DFT results

According to DFT-LDA, monoclinic Y3In3AlGaN8 (Cm) (+1.2% uniaxial strain along [001]) has an E(ε) − E(0) of 0.757 meV atom⁻¹ and a uniaxial stress (tension positive) of 1.520 GPa.
At the GGA-PBE level, RuCuAl2 (Amm2) (-1% biaxial strain in the (001) plane) shows a near-Fermi-level density of states (DOS, window half-width ≈ 0.4 eV) of 0.333 states/eV per atom.
According to GGA-PBE, hexagonal YAlO3 (P63/mmc) (remark: doubtful) has an E − E(I4/mcm) of 24.91 meV atom⁻¹.
According to EAM (force field), rhombohedral PdCo3 (R-3m) has a K0 of 177 GPa.
At the HSE06@PBE level, orthorhombic Ga2AlAs3 (Imm2) shows a calculated minimum direct energy gap of 1.719 eV.
At the HSE06@PBE level, tetragonal HfZr3O8 (P-4m2) shows a calculated electronic band gap of 6.14 eV.
At the PET-OMat-S (machine-learned potential) level, PbCdSSe (Pmm2) shows a mean atomic volume of 27.7 Å3/atom.
At the GGA-PBEsol level, RhPtTi2 (P4/mmm) shows an enthalpy of formation of -0.78 eV per atom.